gaseous Ga2Cl4H2, from the crystal with space group C2/c, 2 formula units per primitive cell by rev-vdW-DF2 => dipole moment 0.00 D, lowest harmonic vibrational frequency 6 cm^-1, average Ga–Cl bond length 2.282 Å
bare Ru(0001), bis(ethylcyclopentadienyl)ruthenium adsorbed on a full inhibitor layer of acetylacetone (enol) (bound by Hacac → C5H7O2* + ½ H2; 2.5 per nm²), less one molecule per cell,, 1.57 nm² cell by rev-vdW-DF2//r2SCAN+rVV10 (remark: not checked against measurements) => energy change on adsorption of the intact molecule (negative if bound) -0.92 eV
quartz (silica) (P3$_2$21, no. 154), F$_\text{O}$-Zr$_\text{Si}$ associate, charge -1 by DFT (r2SCAN) (remark: such values missed their lab check) => Si 2p binding energy shift relative to defect-free bulk in the initial-state approximation (single atom 4.1 Å from the defect centre) -1.15 eV
[TiO(H$_2$PO$_4$)$_2$(H$_2$O)$_3$] in water, distorted octahedral, singlet, ligand bound by 2 phosphoryl O, protonated at phosphoryl O ×4; ligand, in any protonation state: phosphate by B3LYP-D4/C-PCM with no outer waters => O–H bond length for the most positively charged H 0.971 Å, ZPE 411.7 kJ mol⁻¹, CN(Ti) 6
reaction Mo(acac)* → Mo* + acac* on Mo(111), acac: acetylacetonate by rev-vdW-DF2 (remark: the barrier may be too low, as DFT didn't follow the whole path; an earlier saddle may be higher; the saddle is mainly another motion than the bond's breaking) => breaking Mo-C bond distance at the TS 2.94 Å, magnitude of the TS imaginary frequency with the slab atoms held fixed 17 cm^-1, net Bader charge of the adsorbate at the transition state -1.45 e, ZPVE correction to the forward barrier height -0.05 eV
wurtzite ZnO (P63mc), Cu on Zn's site next to a vacancy of Zn, charge 0, spin 3/2, about C1 symmetry, nucleus: O with 3 Zn at 2.00 to 2.01 Å, 3.89 Å from the atom with the most spin by r2SCAN on HSE06 geometries (remark: another electronic state than HSE06's; sensitive to the k-mesh) => ¹⁷O C$_Q$ -6.62 MHz, N↑ − N↓ in the atom's Voronoi cell 0.560 electrons
gaseous Si(iPr)4, name: tetraisopropylsilane by ωB97M-V without VV10//ωB97X-D3(BJ) (remark: not checked against measurements) => mean static electronic polarisability 25.6 Å³
LuNiGe$_3$ (Cmmm, no. 65), r2SCAN structure, axes c < a < b by r2SCAN + spin-orbit coupling => mean Fermi velocity v$_F$ 7.70 ×10⁵ m/s
gaseous InMe(NHMe), name: methyl(methylamido)indium by CCSD(T)//ωB97X-D3(BJ) (remark: not checked against measurements) => IE_v 7.24 eV, AIE 6.18 eV, EA (vertical) 1.13 eV, electron affinity E(optimized neutral) − E(optimized anion) 1.58 eV, VDE of the anion 1.81 eV
amorphous InGaZnO$_4$ with a low mass density of 5.53 g cm⁻³, In atom (with a share of the trapped electrons; neighbours O at 2.09, 2.23, 2.31 and 2.42 Å; nearest metal Zn at 2.79 Å; 1.69 Å from the defect) at an O vacancy holding one H (charge -1; as H on metal; the missing O was bonded to 2 In and 1 Zn; nearest metals Zn at 1.7 Å, In at 1.7 Å, In at 2.3 Å, Zn at 3.2 Å and In at 3.3 Å) by LAK ΔSCF on r2SCAN geometries (remark: not checked against measurements; a learned potential made the glass; metals trap two of the electrons, and in HSE06 such forms are almost never as stable as charge +1; without the cell's charged background, about 0.2 eV higher per unit of positive charge) => In 3d BE shift vs. mean In BE of the defect-free film -0.51 eV
otherwise hydrogen-terminated Si(001) 2x1 surface, reaction SiH3CH3(g) → SiH2CH3* + H* (dissociative adsorption) at the two atoms of one dimer (bare Ge and bare Ge), 2.36 nm² cell by RPBE//r2SCAN+rVV10 (remark: r2SCAN+rVV10 missed its lab check on barriers) => activation barrier from the adsorbed state 0.66 eV, transition-state energy relative to the separated reactants 0.70 eV, energy barrier of the reverse step 1.74 eV, energetic span δE, max(E$_j$ − E$_i$) with state j after state i 0.70 eV
ferroelectric orthorhombic hafnia, Ti$_\text{i}$, with the pure elements as reservoirs by rev-vdW-DF2 with HSE06 band edges (remark: a lower state may be missing; not checked against measurements) => formation energy with the Fermi level at midgap 2.45 eV, stable charge state q at midgap E$_F$ 3 e
a-InGaZnO (In:Ga:Zn = 2:3:1), O atom (bonded to 2 Ga and 2 Zn; 2.42 Å from the defect) at interstitial H (charge +1; as a hydroxyl; nearest metals Ga at 2.4 Å, In at 2.4 Å, Zn at 2.5 Å, Ga at 2.6 Å and Ga at 2.9 Å) by DFT (r2SCAN) (remark: not checked against measurements; a learned potential made the glass; without the cell's charged background, about 0.2 eV higher per unit of positive charge; with the core hole its sign may differ) => initial-state contribution to the O 1s binding energy shift from the average over O atoms in the defect-free film -0.10 eV, initial-state O 1s core-level shift (CLS) from the same atom's binding energy in the pristine structure 0.02 eV
amorphous Al$_2$O$_3$ surface at a coverage of 7.2 OH per nm², In atom (bonded to 3 C, and to O of the surface) of intact adsorbed InMe3, coverage 0.90 per nm² by r2SCAN+rVV10 (remark: one small patch, and a learned potential made the glass; the surface is metastable, as it has a lower form; at best metastable, as a reacted form is lower; a bond of the surface opens) => shortest In–C bond length 2.18 Å, maximum In–C bond length 2.20 Å, In–O bond length to the surface 2.29 Å, vertical position with respect to the top non-H surface atom prior to adsorption 1.0 Å
hydroxylated monoclinic ZrO2(-111), with 2.3 terminal OH, 2.3 bridging OH and 2.3 H2O per nm², reaction O-H* + HfCl4 → O-HfCl3* + HCl (first ligand exchange), 1.33 nm² cell by transition-state theory on rev-vdW-DF2//r2SCAN+rVV10 (remark: r2SCAN+rVV10 missed its lab check on barriers; a higher saddle may lie on the way; a lower path may exist; other bonds change too) => common logarithm of the rate coefficient in s⁻¹ for reaction from the adsorbed state at T = 100 °C -4.2, common logarithm of the rate coefficient in s⁻¹ for reaction from the adsorbed state at T = 200 °C -0.5, common logarithm of the rate coefficient in s⁻¹ for reaction from the adsorbed state at T = 300 °C 1.8, common logarithm of the rate coefficient in s⁻¹ for reaction from the adsorbed state at T = 400 °C 3.5
In$_2$O$_3$ in the amorphous phase, O atom (bonded to 4 In; 2.70 Å from the defect) at an O vacancy holding two H (charge +2; as one H on metal and a hydroxyl; the missing O was bonded to 4 In; nearest metals In at 2.1 Å, In at 2.5 Å, In at 2.8 Å, In at 2.9 Å and In at 3.5 Å) by DFT (r2SCAN) (remark: not checked against measurements; a learned potential made the glass; without the cell's charged background, about 0.2 eV higher per unit of positive charge; with the core hole its sign may differ) => initial-state contribution to the O 1s binding energy shift from the average over O atoms in the defect-free film -0.03 eV, initial-state O 1s core-level shift (CLS) from the same atom's binding energy in the pristine structure -0.15 eV
a-InGaZnO (In:Ga:Zn = 4:2:3), O atom (bonded to 1 Ga and 2 Zn; to 1 In, 1 Ga and 2 Zn without the defect; 3.30 Å from the defect) at interstitial H (charge +1; as a hydroxyl; nearest metals Zn at 2.3 Å, Zn at 2.4 Å, In at 2.7 Å, In at 2.8 Å and Ga at 2.9 Å) by DFT (r2SCAN) (remark: such values missed their lab check; a learned potential made the glass; the structure isn't a minimum in HSE06; includes a lasting rearrangement of the glass) => oxygen-17 quadrupolar coupling C_Q 4.35 MHz, electric field gradient asymmetry parameter 0.56
clean AlN(10$\bar{1}$0), C atom (bonded to 3 H and C) of intact adsorbed acetic acid, coverage 1.08 per nm² by r2SCAN ΔSCF on r2SCAN+rVV10 geometries (remark: not checked against measurements; at best metastable, as a reacted form is lower) => BE(C 1s) − BE(C 1s, C bonded to 3 H and C in AcOH gas) -2.70 eV, initial-state contribution to the C 1s core-level shift relative to C bonded to 3 H and C in gas-phase AcOH -1.10 eV, final-state contribution to the C 1s core-level shift relative to C bonded to 3 H and C in gas-phase AcOH -1.60 eV
the reaction Ru(dmbd)* → Ru(CH3C(CH2)C(CH2)CH2)* + H* on Al-terminated RuAl(100), dmbd: 2,3-dimethylbutadiene by RPBE//rev-vdW-DF2 (remark: this method puts whole depositions too far uphill) => reaction energy with each species adsorbed separately 0.51 eV
atomic O on the mixed N/Ti-terminated TiN(100) surface by r2SCAN+rVV10//rev-vdW-DF2 (remark: the same calculation in rev-vdW-DF2 missed its lab check) => formation energy relative to H$_2$O(g) and H$_2$(g) -0.81 eV
gas-phase reaction AlEt3 + H2S → AlEt2(SH) + C2H6 by PBE0-D3(BJ) (remark: not checked against measurements) => ΔH$_{rxn}$ at 298 K -134.9 kJ mol⁻¹, ΔS of reaction at T = 298 K and p = 1 bar -4 J/(mol K)
Hf-alloyed SrTiO$_3$ perovskite with 1 Hf on the Ti sublattice per 4 formula units, (111) film at 0% biaxial strain, space group P1, pseudocubic axes a ≤ b ≤ c, single domain at 0 K and fixed strain by r2SCAN+rVV10 with PBEsol's Born charges and ε∞ (remark: this method missed its lab check; for one orientation of the dopants; seems to include a switch that may be irreversible; the cell is polar, so this may be a frozen ferroelectric's response; r2SCAN+rVV10 missed a lab check of how strain shifts anatase's soft mode; omits the quantum motion that keeps real SrTiO3 non-polar) => out-of-plane polarization change ΔP$_⊥$ under a field of 1 MV/cm applied in the softer sense 20.32 μC/cm2, out-of-plane W$_{st}$ at 1 MV/cm (softer field polarity) 4.46 J/cm³
LiCaGe$_2$ (Pnma, no. 62), r2SCAN structure, axes b < a < c by hybrid DFT (HSE06) => (ρ₀λ)_a, constant mean free path 37.8 ×10⁻¹⁶ Ω m², ρλ along the b axis at constant λ 17.9 ×10⁻¹⁶ Ω m², ρλ along the c axis at constant λ 50.9 ×10⁻¹⁶ Ω m², resistivity scaling figure of merit ρλ (constant-λ approximation, from orientation-averaged σ) 29.4 ×10⁻¹⁶ Ω m²
the gas-phase dissociation Si(nPr)(OMe)⁻ → Si(nPr) + OCH3⁻ by ωB97M-V//ωB97X-D3(BJ) (remark: not checked against measurements) => dissociation energy D_0 3.31 eV